Simulation summary

ThNAt (space group #129), isolated sheet, 2 layers thick / rVV10 / electron effective mass: 0.58 m_e
FrK2Au3Bi2 (space group R-3m) / HSE06 / elastic constant C44: 12.31 GPa / Poisson's ratio (Hill average): 0.281 / longitudinal speed of sound in a polycrystal: 1.918 km/s / transverse speed of sound in a polycrystal: 1.059 km/s / elastic Debye temperature: 107.7 K
OsBiSe (space group P21/c), (010) surface, 12.8 Å film / HSE06 / ionization potential: 4.74 eV
Ir2NiO6 (space group P42/mnm), (001) surface, 4.6 Å film / PBEsol (remark: doubtful) / work function: 5.13 eV